Task: estimate the r²SCAN+U result for Li$_2$Co$_3$NbO$_8$ [No. 186].
Answer: average volume per atom 9.3 Å3/atom